| formula | space group | system | functional | result |
|---|---|---|---|---|
| PbTeI₆ | P-31c | - | r2SCAN | mean atomic volume 46.0 Å3/atom |
| Ti₂CN(110) | P4/mmm | - | r2SCAN | surface energy 1.56 J/m² |
| NaLi₂Sb | Fm-3m | - | HSE06 | calculated energy gap 1.24 eV |
| CsAuSn15Te15 | P1 | - | r2SCAN+rVV10 | E_form -0.30 eV atom⁻¹ |
| NaSnP | P63mc | - | r2SCAN+rVV10 | shear modulus of elasticity 23 GPa; modulus of elasticity in tension 57 GPa |
| BaHgSe₂(010) | Pmc2₁ | - | r2SCAN+rVV10 | surface energy 0.55 J/m² |
| Ag₃Sn₅P₆(0001) | R3m | - | r2SCAN | surface energy 0.27 J/m² |
| CaPt2Al2 | I4/mmm | (104) surface | r2SCAN | surface energy 1.25 J/m² |
| Nb₂Al₂C | P-3m1 | - | r2SCAN | E_form -0.37 eV atom⁻¹ |
| ScMnP | Pnma | - | r2SCAN | largest local moment 3.23 μB; saturation magnetic polarisation J_s 0.75 T; modulus of the electron spin polarization P(E_F) 87 %; lowest energy among non-FM spin configurations, referenced to FM 17 meV per magnetic atom |
| Hf₅Ga₂C₃ | R-3m | - | r2SCAN | mean atomic volume 15.5 Å3/atom |
| Tb₅Ag₂Sb(151) | Fmmm | - | r2SCAN+rVV10 | WF 3.34 eV |
| Sc₆HfNb₅O₂₄ | P-1 | - | r2SCAN | bulk modulus B 164 GPa |
| LiY2AsO6 | P21/c | - | r2SCAN | shear modulus of elasticity 81 GPa; modulus of elasticity in tension 205 GPa |
| Sc₆Hf₃Ge₂C₆ | C2/m | - | r2SCAN | mean atomic volume 16.0 Å3/atom |
| SrWN₂(10-11) | P6₃/mmc | - | r2SCAN | surface energy 1.16 J/m² |